Simulation summary

When μ-Nb6Fe7 ((0001)-plane biaxial strain: +2%) is calculated with PBE, the total magnetic moment per atom is 0.68 μB/atom.
We ran PBE+U on GdW4Si2 (space group Pnnm) and found that its total magnetic moment per atom is 1.03 μB/atom.
We ran PBE+U on ilmenite-type MnSnO3 (space group R-3) (remark: not the ground state) and found that its total magnetic moment per atom is 1.00 μB/atom.
We ran PBE on Zr9CoNi6In14 (space group Fm-3m) and found that its total magnetic moment per atom is 0.00 μB/atom.